DFT results

Task: estimate the DFT (LDA) result for a manganese-on-copper substitution (Mn(Cu)) in CsCu4S3 (P4/mmm, no. 123) (1-in-16 replacement) (remark: doubtful: it includes the strain energy of another functional's geometry).
Answer: energy of substitution -0.37 eV

Q: What does r2SCAN+rVV10 give for an antimony-on-molybdenum substitution (Sb(Mo)) (next to 4 S and 2 Se) in Ta2Mo3S5Se5 (P1, no. 1) (1-in-6 replacement)?
A: The N(E) within ~0.4 eV of EF is 0.354 states/eV per atom.